Simulation summary

baddeleyite (ZrO2), substitutional silicon impurity at the zirconium site adjacent to an oxygen monovacancy (Si_Zr–V_O), in its lowest form at each charge
functional: DD-r2SCAN
remark: not checked against measurements
relaxation volume of the defect with charge -1, electron chemical potential at the VBM: 5.0 Å³
trace of the relaxation volume tensor for q = -1, EF at the CBM: 4.7 Å³

diamond cubic Si in Fd-3m, vacancy of Si next to interstitial H, in its lowest form at each charge
functional: DD-r2SCAN
remark: the spin is unsure
acceptor ionization energy (0/-1): 0.74 eV
linear pressure coefficient of ε(0/-1) − E_VBM: 8 meV/GPa
pressure coefficient of EC − ε(0/-1): -25 meV/GPa

Ti at the Σ17 (530)[001] STGB in bcc Mo, one solute atom per 0.87 nm²
functional: r²SCAN
remark: this method missed its lab check
ΔE_seg for the most stable segregation site, bulk Mo substitutional reference (negative = attractive): 0.08 eV

α-quartz SiO2 in P3221, Al on Si's site, in its lowest form at each charge
functional: DD-r2SCAN
remark: the supercell may bias an open shell's anisotropy; not checked against measurements
minimum principal component of the elastic dipole tensor for q = 0 (positive = expansive): 0.6 eV
P2 (q = 0), elastic dipole tensor eigenvalue with P1 ≤ P2 ≤ P3 (positive for expansion): 1.6 eV
elastic dipole tensor, max. principal value (q = 0, > 0 for expansion): 3.9 eV

aqueous-phase [ZnF(H2O)5]+, octahedral, singlet
functional: B3LYP-D4/C-PCM with no outer waters
Zn–F bond distance: 1.933 angstrom
r_min(Zn–O_water): 2.156 angstrom
length of the longest zinc–water bond: 2.179 angstrom

non-crystalline In2O3, In atom (with a share of the trapped electrons; neighbours O at 2.07, 2.13, 2.14 and 2.40 Å; nearest metal In at 2.85 Å; 2.9 Å from the defect) at interstitial H (charge -1; as a hydroxyl; nearest metals In at 2.7 Å, In at 2.8 Å, In at 2.9 Å, In at 3.0 Å and In at 3.1 Å)
functional: LAK ΔSCF on r2SCAN geometries
remark: not checked against measurements; a learned potential made the glass; it may ionize in a larger cell; metals trap two of the electrons, and in HSE06 such forms are almost never as stable as charge +1; without the cell's charged background, about 0.2 eV higher per unit of positive charge
XPS chemical shift ΔEb of the In 3d level relative to its mean in the defect-free film: -0.36 eV

amorphous multicomponent oxide with In, Ga and Zn cations in a mole ratio of 1:1:4, O atom (bonded to 2 Ga and 2 Zn at 1.87 to 2.08 Å), defect-free, quenched sample 2
functional: HSE06 on r2SCAN geometries
remark: such values missed their lab check; a learned potential made the glass
C_Q(¹⁷O): -2.42 MHz

amorphous InGaZnO4 of low density (4.75 g/cm³), In atom (bonded to 5 O; 2.36 Å from the defect) at an O vacancy holding one H (charge +1; as H on metal; the missing O was bonded to 2 In and 1 Ga; nearest metals Ga at 1.8 Å, In at 2.3 Å, In at 2.4 Å, Ga at 3.3 Å and Zn at 3.4 Å)
functional: HSE06 on r2SCAN geometries
remark: such values missed their lab check, which had only other elements; a learned potential made the glass
¹¹⁵In quadrupolar coupling constant C_Q: -222 MHz